First-principles data

r2SCAN+rVV10//rev-vdW-DF2 run on TaI5 on Al-terminated Al3Ta(110) with 17.2 preadsorbed Al atoms per nm², surface cell area 1.4 nm² (remark: the same calculation in rev-vdW-DF2 missed its lab check on clean surfaces; the surface itself rearranges; an adsorbed state may be short-lived) finished: E_ads − E_ads(clean surface), positive if weaker = 0.88 eV
HSE06 on r2SCAN geometries run on amorphous InGaZnO4, O atom (bonded to 3 In and 1 Zn; 3.64 Å from the defect) at an O vacancy (charge +2; the missing O was bonded to 2 Ga and 1 Zn; nearest metals Zn at 2.1 Å, Ga at 2.4 Å, Zn at 2.9 Å, Ga at 2.9 Å and In at 3.1 Å) (remark: such values missed their lab check; a learned potential made the glass) finished: oxygen-17 quadrupolar coupling C_Q = -3.36 MHz